Computed values

Task: estimate the WC result for PbHfO3 (Amm2).
Answer: hole effective mass mh* harmonically averaged over directions 0.569 m0

Task: estimate the LDA result for MnCu5Sb (P4/mmm, #123).
Answer: E_form 0.21 eV per atom

Q: What does BEEF-vdW give for BaScCoO6 (P312, #149) (cell parameters taken from BaScIrO6)?
A: The calculated bandgap is 0.00 eV.

Q: What does HSE06 give for Cs2GeCl5Br (I4mm, #107) (uniaxial [001] strain of +1.5%)?
A: The lattice parameter a is 7.490 Å, the length of lattice vector c is 10.63 Å, the density ρ is 3.316 g/cc, the average nearest-neighbor distance is 2.646 Å, the shortest center-to-vertex distance in the Cl coordination polyhedron is 2.299 Å and the maximum distance from Cl to its first-shell neighbors is 2.305 Å.